Simulation summary

AgLaO$_2$ (R$\bar{3}$m, no. 166), (11$\bar{2}$0)-oriented surface, 7.7 Å thick by GGA-PBE → surface energy σ 0.63 J m-2